Q: What does r2SCAN+U give for V4HO5 (C2, no. 5)?
A: The site magnetic moment (max.) is 1.73 μB, the μ0M is 0.00 T and the energy advantage of parallel spin alignment over the best alternative arrangement is -61.1 meV per magnetic atom.